Computed values

Calculations on the reaction Ir(EtCp)(cod)* + O* → Ir(cod)* + cyclo[C(CH2CH3)(O)CHCHCHCH]* on Ir(100) (cod: 1,5-cyclooctadiene) with r²SCAN+rVV10//rev-vdW-DF2 (remark: this method puts whole depositions too far uphill) yield a ΔrE for separately adsorbed species of -3.58 eV.